BiPt2SrP (I4mm) by GGA-PBEsol → DOS within ~0.2 eV of EF 0.502 states/eV per atom
Zr2PtNi (P4/mmm) by r²SCAN → DOS within ~0.2 eV of EF 1.038 states/eV per atom, avg. Fermi velocity vF 4.213 10⁵ m/s